First-principles data

We ran DFT-LDA on NaBiSe2 (R3m) and found that its calculated smallest direct gap is 1.135 eV. We ran rVV10 on SnTiSe2Te2 (P3m1) (remark: without LO-TO splitting) and found that its highest phonon wavenumber at q = 0 (without LO–TO splitting) is 247 cm-1. We ran WC on ordered Hf0.5Zr1.5Pd (P4mm) (at 8 GPa) and found that its electronic DOS in a window of about ±0.2 eV centered on the Fermi energy is 0.662 states/eV per atom. When MgMo2O4 (Fd-3m) (at 12 GPa) is calculated with r2SCAN+SOC, the cell volume per atom is 10.5 Å³ per atom. When MgBeSn2P4 (I-4) is calculated with WC, the calculated band gap E_g is 1.06 eV. We ran DFT (PBEsol) on Cu2Al3 (P-3m1) (-1% uniaxial strain along [11-20]) and found that its softest optical mode frequency at q = 0 (negative if unstable) is 125.4 cm-1. We ran DFT (PBEsol) on ZrGa2 (P6/mmm) (+4.5% shear strain between [0001] and [11-20]) and found that its electronic DOS in a window of about ±0.2 eV centered on the Fermi energy is 0.193 states/eV per atom, its energy difference ΔE with respect to the unstrained lattice is 9.728 meV atom⁻¹ and its shear stress σ_s is 3.998 GPa. We ran DD-RSH-CAM on Pb3CdSe4 (C2/m) and found that its calculated band gap E_g is 1.18 eV. We ran PET-OMAD-S+D3(BJ) (machine-learned potential) on Pb2CdI6 (P-31m) (-0.75% biaxial strain in the (0001) plane) and found that its softest optical mode frequency at q = 0 (negative if unstable) is 12.77 cm-1. When Th2N2ClF (R3m) is calculated with SevenNet-0 (machine-learned potential) (remark: doubtful: the cell and its end members may not have kept one structure), the ΔE_mix vs. R-3m ThNF and R-3m ThNCl is 11.76 meV atom⁻¹. We ran HSE12 on ZrV5C6 (P4/mmm) (on the lattice of ZrTi5C6) and found that its electronic DOS in a window of about ±0.4 eV centered on the Fermi energy is 0.434 states/eV per atom. When zinc-blende GaN (F-43m) (+4.5% shear strain between [110] and [001]) is calculated with DFT (r2SCAN), the static ε_r is 10.0. When unstrained GaN (zincblende, F-43m) is measured, the static permittivity is 9.4 (300 K).